{"formula": "monoclinic HfO2", "sg": "#14", "case": "interstitial H adjacent to interstitial N (H_i–N_i), charge -1, spin 1/2, about C1 symmetry, nucleus: Hf with 7 O at 2.05 to 2.33 Å and 1 N at 2.28 Å, 2.28 Å from the atom with the most spin", "xc": "PBEsol on HSE06 geometries", "remark": "this charge is never the stable one; the isotropic part lacks core polarization", "¹⁷⁷Hf Fermi contact hyperfine interaction [MHz]": -12.3, "dipolar ¹⁷⁷Hf hyperfine coupling constant T (A∥ = a_iso + 2T) [MHz]": 2.28}